Crystal, Symmetry, Theory, Computed VBM–CBM gap [eV]
ordered Si0.5Ge0.5O2, P21/c, HSEsol, 4.6